Calculated properties

surface dissociation step Ti(NH2)Cl2* + * → Ti(NH2)Cl* + Cl* on N/Ti-terminated TiN(100)
functional: rev-vdW-DF2
Ti-Cl distance in the transition state (breaking bond): 3.50 Å
magnitude of the transition state's imaginary frequency (rigid slab): 63 cm-1
net Bader charge on the adsorbate in the transition state: -0.64 e
zero-point correction to the forward barrier: -0.01 eV